1. cubic LiRuSiV (space group F-43m, #216): r2SCAN calculated smallest direct gap 1.058 eV